DFT results

When Pt<sub>2</sub>NbSe<sub>4</sub>Te<sub>2</sub> (space group Cm) (uniaxial [010] strain of -1%) is calculated with r²SCAN+rVV10, the density of electronic states g(E) within roughly 0.2 eV on either side of the Fermi level is 0.457 states/eV per atom, the total energy per atom referenced to zero strain is 0.711 meV/atom and the uniaxial stress (tension positive) is -0.970 GPa.
When NiMnN<sub>2</sub> (space group I-42d) is calculated with optB86b-vdW, the density of electronic states g(E) within roughly 0.2 eV on either side of the Fermi level is 0.736 states/eV per atom.
We ran LDA on In<sub>4</sub>LaCa (space group F-43m) and found that its density of electronic states g(E) within roughly 0.2 eV on either side of the Fermi level is 0.703 states/eV per atom.
We ran HSE on HgPdLa<sub>2</sub>Sb<sub>2</sub>O<sub>2</sub> (space group P-4m2) and found that its density of electronic states g(E) within roughly 0.2 eV on either side of the Fermi level is 0.205 states/eV per atom.
We ran LDA on Sn<sub>2</sub>CrHf<sub>6</sub> (space group P-62m) (+3.6% isotropic strain within the (10-10) plane) and found that its density of electronic states g(E) within roughly 0.2 eV on either side of the Fermi level is 0.803 states/eV per atom, its total energy per atom referenced to zero strain is 21.34 meV/atom and its average in-plane stress (tensile positive) is 5.165 GPa.
When Ti<sub>6</sub>Sc<sub>2</sub>N (space group Fm-3m) (uniaxial [001] strain of -3%) is calculated with GGA-PBEsol, the density of electronic states g(E) within roughly 0.2 eV on either side of the Fermi level is 1.300 states/eV per atom, the total energy per atom referenced to zero strain is 3.189 meV/atom and the uniaxial stress (tension positive) is -1.893 GPa.
When Mn<sub>2</sub>AgSbTe<sub>4</sub> (space group I-42m) (at the lattice parameters of AgCu<sub>2</sub>SbTe<sub>4</sub>) is calculated with LDA, the density of electronic states g(E) within roughly 0.2 eV on either side of the Fermi level is 0.736 states/eV per atom, the spin polarization near the Fermi level is -39.32 % and the highest spin magnetic moment among all atomic sites is 4.145 Bohr magnetons.
When CuAu<sub>5</sub> (space group P-62m) is calculated with OFR2, the density of electronic states g(E) within roughly 0.2 eV on either side of the Fermi level is 0.304 states/eV per atom.